cubic ordered AlSb$_{0.75}$P$_{0.25}$ (P$\bar{4}$3m) was studied in r2SCAN+D4 (remark: doubtful: it includes the strain energy of another functional's geometry), where its excess enthalpy over a mechanical mixture of F$\bar{4}$3m AlP and F$\bar{4}$3m AlSb equals 51.84 meV atom⁻¹.